Computed values

Bromine replacing sulfur (BrS) (site 2 of 3) in NaAlP$_2$S$_6$ [Fdd2] (1 of 24 replaced) was studied in HSE06 hybrid DFT (remark: doubtful: a label or description may not fit the structure that was computed), where its average distance from the impurity site to its closest neighbour equals 2.476 Å.

Within r2SCAN meta-GGA, Cr4SnS8 [F-43m] is found to have a net magnetic moment μ of 0.92 μB per atom.